Calculated properties

Zr₃AgZn₂ (P4/mmm, tetragonal), (001) in-plane biaxial strain of -0.8% / rev-vdW-DF2 / DOS near E_F (about ±0.2 eV): 0.656 states/eV per atom
CuInBi (P63mc), on the lattice of AuInBi / WC / DOS near E_F (about ±0.2 eV): 0.517 states/eV per atom
1T-NbSe2 (P-3m1), +0.75% uniaxial strain along [1-100] / optPBE-vdW / DOS near E_F (about ±0.2 eV): 0.653 states/eV per atom / ⟨v_F⟩: 4.173 10⁵ m/s / elastic strain energy: 0.362 meV per atom / uniaxial stress (+ tensile, − compressive): 0.726 GPa
Ga₃InN₃As (P3m1, trigonal) / DFT (PBEsol) / DOS near E_F (about ±0.2 eV): 0.156 states/eV per atom
ordered In₂S₀.₅Se₀.₅ (C2/m, monoclinic), (001) in-plane biaxial strain of +1% / AM05 / DOS near E_F (about ±0.2 eV): 0.296 states/eV per atom
WV (Pm-3m, cubic) / vdW-DF2 / DOS near E_F (about ±0.2 eV): 0.911 states/eV per atom / ⟨v_F⟩: 5.363 10⁵ m/s
In₃BN₂P₂ (P-4m2, tetragonal), (001) in-plane biaxial strain of +1.5% / HSE06 hybrid DFT / DOS near E_F (about ±0.2 eV): 0.047 states/eV per atom / elastic strain energy: 3.829 meV per atom / mean in-plane stress (negative in compression): 2.434 GPa
InCu₂Sn₄ (R-3m, rhombohedral), (11-20) in-plane biaxial strain of +2% / DFT (PBEsol) / DOS near E_F (about ±0.2 eV): 0.409 states/eV per atom / elastic strain energy: 4.093 meV per atom / mean in-plane stress (negative in compression): 1.515 GPa
tetragonal Pt₂Si / TASK / DOS near E_F (about ±0.2 eV): 0.218 states/eV per atom / ⟨v_F⟩: 12.18 10⁵ m/s
MgRuGa (Cmcm, orthorhombic) / DFT-LDA / DOS near E_F (about ±0.2 eV): 0.455 states/eV per atom
TaCu₃ (Fm-3m, cubic) / PBEsol+SOC / DOS near E_F (about ±0.2 eV): 0.382 states/eV per atom / ⟨v_F⟩: 4.163 10⁵ m/s
HfNiCuSi2 (I-4m2) / HSE06 hybrid DFT / DOS near E_F (about ±0.2 eV): 0.182 states/eV per atom / Hill shear modulus: 90.83 GPa / Young's modulus (Voigt–Reuss–Hill average): 231.8 GPa / C11: 259.3 GPa / C12: 117.4 GPa / C13: 129.3 GPa